At the r²SCAN-D4//ωB97X-D3(BJ) level, the gas-phase dissociative electron attachment e⁻ + TiCl3(OPh) → TiCl3⁻ + OPh (remark: not checked against measurements) shows a thermochemical threshold at 0 K of 1.59 eV.

According to r²SCAN+rVV10, a gain peak (mostly the antisymmetric C-H stretch of CH3 bonded to Si) in the infrared difference spectrum (after less before, reacting groups only, field normal to the surface, 20 cm-1 line width) of the step O-H* + SiMe3(OEt) → O-SiMe3* + EtOH on amorphous SiO2 with 4.1 OH/nm² (1.5 nm² supercell) (remark: not checked against measurements; one small patch, and a learned potential made the glass; the product may have lower forms) has an infrared intensity per cell of a single line as high as the gain peak of 9.1 km/mol.

At the r²SCAN+rVV10//rev-vdW-DF2 level, *CHNH2 → *CNH2 + *H on the Ni/Si-terminated NiSi(111) facet (remark: not checked against measurements) shows a ΔE_rxn (species adsorbed separately) of 0.26 eV.

According to B2GP-PLYP-D3(BJ)//ωB97X-D3(BJ), the gas-phase ion-pair formation e⁻ + nPrOH → CH2CH2OH⁺ (rearranged) + CH3⁻ + e⁻ (parent molecule: 1-propanol) (remark: not checked against measurements) has a thermochemical threshold at 0 K of 10.11 eV.

At the HSE06 on r²SCAN geometries level, an O atom (bonded to 1 In, 1 Ga and 1 Zn; 2.55 Å from the defect) at an O vacancy holding two H (charge 0; as two H on metals; the missing O was bonded to 2 In and 1 Zn; nearest metals In at 2.0 Å, Zn at 2.3 Å, In at 2.4 Å, Ga at 2.8 Å and Ga at 3.4 Å) in amorphous In-Ga-Zn oxide (In:Ga:Zn = 3:2:1) (remark: such values missed their lab check; a learned potential made the glass) shows a C_Q(¹⁷O) of 5.69 MHz.

According to r²SCAN, interstitial O in amorphous In-Ga-Zn oxide (In:Ga:Zn = 4:2:3) (at a site where it rests at charge 0 as a peroxide ion, with O bonded to Ga at 1.89 Å, Zn at 2.09 Å, and O bonded to Ga at 2.05 Å, Zn at 2.25 Å, In at 2.40 Å) (remark: a learned potential made the glass; not checked against measurements, and a related check on crystals missed; a single hole may be bound too weakly; one site in one model) has an effective U parameter (correlation energy) of -0.90 eV.

At the DD-r²SCAN level, an aluminum-on-carbon substitution in 4H-silicon carbide (lowest-energy structure taken separately for each charge) (remark: the same atoms are lower as another defect; not checked against measurements) shows a lowest principal value of the defect elastic dipole, q = -1, Fermi energy at the valence-band maximum (expansion positive) of 27.4 eV, a middle eigenvalue of the elastic dipole tensor, charge state -1, E_F at the valence band maximum (positive for lattice expansion) of 27.4 eV and a largest principal value of the elastic dipole tensor in charge state -1 with the Fermi level at the VBM (positive for lattice expansion) of 33.2 eV.

According to transition-state theory on r²SCAN+rVV10, MoCl5 adsorbed on a full inhibitor layer of 3-hexyne (bound by hexyne + H* → C6H11*; 2.7 per nm²) on a-MoO3 surface (4.1 OH nm⁻²) representing the native oxide of molybdenum (1.46 nm² surface unit cell) (remark: not checked against measurements; one patch of a glass that a learned potential made; with estimated vibrations) has an Arrhenius parameter E_a of molecular desorption at 400 °C of 0.78 eV, a log10 of the pre-exponential factor for molecular desorption in s⁻¹ at 400 °C of 18.3, a log10(k_des/s⁻¹) for molecular desorption at 250 °C of 10.8 and a log10(k_des/s⁻¹) for molecular desorption at 400 °C of 12.5.

According to r²SCAN+rVV10//rev-vdW-DF2, the reaction MoO2I2(g) + 2 NH3(g) → Mo(s) + N2(g) + 2 H2O(g) + 2 HI(g) (remark: this method missed its lab check, putting depositions too far uphill) has a ΔE_elec of reaction of 2.40 eV, a reaction free energy at 200 °C with each gas at 1 bar of 0.86 eV, a reaction free energy at 300 °C with each gas at 1 bar of 0.60 eV and a reaction free energy at 400 °C with each gas at 1 bar of 0.34 eV.

At the r²SCAN level, interstitial C in GaAl7N8 (Cm) (an ordered alloy) (remark: the spin is unsure; a lower state may be missing) shows a C local moment for q = -1 (PAW sphere) of 0.31 μ_B.

At the r²SCAN+rVV10 level, wurtzite GaN with Zn on 8.33% of the cation sites and Hf on 8.33% of the cation sites (stress-free, one quasi-random Ga40Zn4Hf4N48 cell, lowest unconstrained path found for polarization reversal in 48 formula units) (remark: not checked against measurements) shows a ferroelectric switching barrier of 102.5 meV per formula unit.

According to RPBE//r²SCAN+rVV10, reconstructed bare β-Ga2O3(010) after substitution of F for O (7.3 O sites per nm², 2 F per site) (surface unit cell of 1.37 nm²) (remark: a rebuilt layer, which a real surface needn't reach) has a ΔV_vac relative to the unmodified surface, referenced to the bulk-like potential in the slab interior of 0.40 eV.

At the r²SCAN+rVV10 level, Pca2₁ ZrO2 with 25% Sn on the cation sites (fully relaxed Zr24Sn8O64 supercell, one special quasi-random structure) (remark: not checked against measurements) shows an average high-frequency dielectric constant ε_∞ of 4.88.

At the HSE06 (partly with r²SCAN force constants) + T-matrix and Boltzmann transport level, In on Si's site in zinc-blende GeSi (F-43m) (ordered model, charge -1, no free-carrier scattering, 1e20 defects/cm³) (remark: the same calculation in r2SCAN missed its lab check on dopants that give free carriers; the real, disordered material conducts heat much less well) shows a mean phonon relaxation rate due to defect scattering at 0.5 THz of 0.020 ns⁻¹, a mean phonon relaxation rate due to defect scattering at 1 THz of 0.45 ns⁻¹, a mean phonon relaxation rate due to defect scattering at 1.5 THz of 5.8 ns⁻¹, a mean phonon relaxation rate due to defect scattering at 2 THz of 200 ns⁻¹, a mean phonon relaxation rate due to defect scattering at 3 THz of 75 ns⁻¹ and a mean phonon relaxation rate due to defect scattering at 4 THz of 56 ns⁻¹.

According to harmonic transition-state theory on rev-vdW-DF2, the reaction Ta(CH3)3Cl2* + H* → Ta(CH3)3Cl* + HCl* on Al-terminated Al3Ta(110) (remark: this method missed its lab check on barriers; only an estimate, as no saddle converged) has a log₁₀(k_−1/s⁻¹), reverse step, per site with θ = 1 for each reacting adsorbate, T = 300 °C of 3.3.

According to HISS, Cl_O in low-density a-InGaZnO4 (5.24 g/cm³) (on a host O site, original nearest neighbours Ga (1.81 Å), Ga (1.86 Å) and Zn (2.00 Å)) (remark: a learned potential made the glass; not checked against measurements; one site in one model) has an O-vacancy filling reaction energy vs. ½Cl2 (q_empty = 0, q_filled = +1, E_F at CBM, favorable below zero) of -1.71 eV and an O-vacancy filling reaction energy vs. ½Cl2 (q_empty = +2, q_filled = +1, E_F at CBM, favorable below zero) of -3.43 eV.